YScAu (space group P-62m) by r²SCAN => wavelength (dip in reflectance) 490 nm, reflectance (dip in reflectance) 43 %
La4YMg5 (space group P4/mmm) by r²SCAN => plasma frequency 2.74 eV, rms Fermi velocity 2.92 ×10⁵ m/s, resistivity times mean free path 22.3 ×10⁻¹⁶ Ω m², lowest plasma frequency 2.22 eV, highest plasma frequency 2.96 eV, resistivity times mean free path along best axis 18.8 ×10⁻¹⁶ Ω m²
CrMoF5 (space group P2_1/c) by r²SCAN+U => magnetic moment 0.00 μB/atom
RbKCdO2 (space group I4mm) by r²SCAN => nearest neighbours (Cd–O) 1.96 Å, nearest neighbours (Rb–O) 2.74 Å, nearest neighbours (K–O) 2.75 Å
La6Ge2VS14 (space group P3) by r²SCAN => elastic constant (C15) -1.1 GPa
NiPdGa2 (space group P2_1) by r²SCAN => shear modulus 60.1 GPa, Young's modulus 160 GPa, Poisson ratio 0.33, density 9.32 g/cm³, hydrostatic bulk modulus 155 GPa, universal anisotropy index 0.06
ZrCuSi2 (space group I4/mmm) by r²SCAN => interband ε2 (3 eV) 17, interband ε2 (5 eV) 11
Mg6Ni2Sn (space group Immm) by r²SCAN => electrons per atom (filled shells, Ni 3d) 9.2, band centre from the Fermi level (filled shells, Ni 3d) -1.67 eV, electrons per atom (filled shells, Sn 5s) 1.8, band centre from the Fermi level (filled shells, Sn 5s) -7.85 eV, electrons per atom (filled shells, Sn 5p) 4.2, band centre from the Fermi level (filled shells, Sn 5p) -3.01 eV
Ti2FeAs (space group P2_1/m) by r²SCAN => field gradient Vzz (Fe) -3.09 ×10²¹ V/m², field gradient's asymmetry (Fe) 0.38, field gradient Vzz (As) 4.20 ×10²¹ V/m², field gradient's asymmetry (As) 0.22, quadrupole coupling size (As) 31.6 MHz, highest NQR line (As) 15.9 MHz
Rh2AuAl3 (space group P4/mmm) by r²SCAN => formation energy -0.86 eV/atom
La2Au7Al3 (space group P2/m) by r²SCAN => wavelength (dip in reflectance) 410 nm, reflectance (dip in reflectance) 39 %
Cs2Pu3O6 (space group C2/m) by r²SCAN => calculated whole band gap of the insulating spin 4.39 eV
YTe (space group P4/nmm) by r²SCAN+rVV10 => states at Fermi level with spin-orbit coupling 0.48 per eV per atom
Ba2Pt6GaB (space group R-3m) by r²SCAN => plasma frequency 3.29 eV, rms Fermi velocity 4.41 ×10⁵ m/s, resistivity times mean free path 21.6 ×10⁻¹⁶ Ω m², lowest plasma frequency 1.89 eV, highest plasma frequency 3.80 eV, resistivity times mean free path along best axis 16.7 ×10⁻¹⁶ Ω m²
Pd12Au3Ga (space group P4/mmm) by r²SCAN => nearest neighbours (Pd–Ga) 2.70 Å, nearest neighbours (Pd–Pd) 2.70 Å, nearest neighbours (Pd–Au) 2.80 Å
CsGa3 (space group I-4m2) by r²SCAN => mean Bader basin volume (Cs) 33.4 Å³, mean Bader basin volume (Ga) 23.6 Å³